Simulation summary

According to DFT-r2SCAN, N on C's site next to a vacancy of C in 4H-SiC in P63mc (on the hexagonal site of C and the quasi-cubic site of C, net spin 0 μB at charge +1 and 1 μB at charge 0, in a metastable form at charge 0) (remark: this method missed its lab check) has a transition level above valence band (+1/0) of 1.74 eV and a transition level below conduction band (+1/0) of 0.87 eV.

According to HISS, a defect pair of substitutional Al and substitutional S in Si-I (total magnetic moment 0 μB for q = +1 and 1 μB for q = 0) (remark: this method missed its lab check) has a transition level above valence band (+1/0) of 1.10 eV and a transition level below conduction band (+1/0) of 0.31 eV.

According to DFT-HSE06, a defect pair of W on the Hf site and the Hf vacancy in baddeleyite-type HfO₂ (total magnetic moment 0 μB for q = 0 and 1 μB for q = -1) (remark: one charge is never the lowest (negative U)) has a transition level above valence band (0/-1) of 1.52 eV and a transition level below conduction band (0/-1) of 4.20 eV.

According to DD-RSH-CAM, W on Mg's site in Mg3CdTe4 in P-43m (an ordered alloy) (remark: spin-orbit coupling matters here, and is left out; less sure for a partly filled d or f shell) has a transition level above valence band (+2/+1) of 1.03 eV, a transition level below conduction band (+2/+1) of 2.33 eV, a transition level above valence band (+1/0) of 1.75 eV, a transition level below conduction band (+1/0) of 1.60 eV, a transition level above valence band (0/-1) of 2.76 eV and a transition level below conduction band (0/-1) of 0.59 eV.

According to DFT-HSE06, K on the Al site in cubic Al₈SbAs₇ in F4̄3m (ordered-alloy host, Wyckoff position 16e, coordinated by 4 As atoms (mean bond length 2.48 Å)) (remark: a less sure level) has a transition level above valence band (0/-1) of 0.57 eV and a transition level below conduction band (0/-1) of 1.09 eV.

At the DD-r²SCAN level, Pd on the Cd site in zinc-blende CdTe (total magnetic moment 3 μB for q = +1 and 2 μB for q = 0) shows a transition level above valence band (+1/0) of 0.27 eV and a transition level below conduction band (+1/0) of 1.52 eV.

At the G0W0 from r²SCAN + r²SCAN relaxation energies level, B on the P site in tetragonal InAlP₂ in P4̄m2 (remark: not converged with the cell's size; not checked against measurements) shows a transition level above valence band (0/-1) of 0.67 eV and a transition level above valence band (-1/-2) of 1.17 eV.

According to DFT-HSE06, N on O's site next to Nb on Zr's site in monoclinic ZrO2 in P21/c (in its lowest form at each charge) (remark: the pair may not be bound; its two charges lie on unlike sites or axes; not checked against measurements) has a transition level above valence band (-1/-2) of 4.84 eV, a pressure coefficient of the transition level's height above the valence band (-1/-2) of 22 meV/GPa and a pressure coefficient of the transition level's depth below the conduction band (-1/-2) of -26 meV/GPa.